First-principles data

compound  symmetry  case  functional  result
Pt2PdSe6  P-31m  sheet, 1 layer  r2SCAN+D3(BJ)  mean distance to the nearest neighbour 2.506 Å; height between the outermost atoms 2.659 Å; lattice constant a 6.375 Å
trigonal La2Pd6In(10-11) slab  P-3m1, No. 164  3.9 Å thick layer  r2SCAN  mean distance to the nearest neighbour 2.738 Å; distance between the film's outermost nuclei 2.973 Å; shortest distance between two atoms 2.692 Å
WRh2Cu  I4/mmm  (100) surface, 7.7 Å film  r2SCAN  mean distance to the nearest neighbour 2.567 Å; distance between the film's outermost nuclei 5.859 Å; shortest distance between two atoms 2.515 Å
TiBi2  Fddd  (100) surface, 8.6 Å film  r2SCAN  mean distance to the nearest neighbour 2.876 Å; distance between the film's outermost nuclei 7.623 Å; shortest distance between two atoms 2.782 Å
BaYCo4P4  P4/mmm  (101) surface, 3.5 Å film  PBEsol  mean distance to the nearest neighbour 2.285 Å; distance between the film's outermost nuclei 3.415 Å; shortest distance between two atoms 2.097 Å
Ca2PtAu  P4/mmm  (110) surface, 12.4 Å film  r2SCAN  mean distance to the nearest neighbour 2.962 Å; distance between the film's outermost nuclei 10.09 Å; shortest distance between two atoms 2.855 Å
PtAg5  -  (10-10) film, ~13 Å thick ({11-20} of the parent hexagonal lattice), outermost Ag replaced by Au  PBEsol  mean distance to the nearest neighbour 2.759 Å; height between the outermost atoms 11.18 Å; distance from a replaced site to the nearest atom of the rest of the film 2.709 Å
rhombohedral CoNiCu3(11-20) slab  R3m, No. 160  7.4 Å thick layer  r2SCAN  mean distance to the nearest neighbour 2.402 Å; distance between the film's outermost nuclei 6.163 Å; shortest distance between two atoms 2.322 Å
hexagonal SrLaIn(10-10) slab  P63/mmc, No. 194  9.7 Å thick layer  r2SCAN  mean distance to the nearest neighbour 3.304 Å; distance between the film's outermost nuclei 8.208 Å; shortest distance between two atoms 3.130 Å
ZrNiBi  F-43m  (110) surface, 6.6 Å film  r2SCAN  mean distance to the nearest neighbour 2.647 Å; distance between the film's outermost nuclei 4.825 Å; shortest distance between two atoms 2.572 Å
hexagonal Hf2Se (dihafnium selenide)  P63/mmc, No. 194  (0001) facet, 12.2 Å thick layer  r2SCAN  mean distance to the nearest neighbour 2.727 Å; distance between the film's outermost nuclei 9.804 Å; shortest distance between two atoms 2.720 Å
orthorhombic InBi (indium monobismuthide)  Pmmn, No. 59  (010) facet, 8.5 Å thick layer  PBEsol  mean distance to the nearest neighbour 3.114 Å; distance between the film's outermost nuclei 5.907 Å; shortest distance between two atoms 3.110 Å
monoclinic FeIr5(010) slab  Cm, No. 8  6.8 Å thick layer  r2SCAN  mean distance to the nearest neighbour 2.565 Å; distance between the film's outermost nuclei 5.195 Å; shortest distance between two atoms 2.516 Å
orthorhombic Hf2PdSi2(100) slab  Immm, No. 71  5.7 Å thick layer  r2SCAN  mean distance to the nearest neighbour 2.533 Å; distance between the film's outermost nuclei 3.887 Å; shortest distance between two atoms 2.352 Å
trigonal SrAgCu2Sb2(10-10) slab  P-3m1, No. 164  15.2 Å thick layer  r2SCAN  mean distance to the nearest neighbour 2.700 Å; distance between the film's outermost nuclei 14.52 Å; shortest distance between two atoms 2.431 Å
hexagonal Hf3Rh2PdAl3(10-10) slab  P-62m, No. 189  18.5 Å thick layer  r2SCAN  mean distance to the nearest neighbour 2.628 Å; distance between the film's outermost nuclei 16.92 Å; shortest distance between two atoms 2.529 Å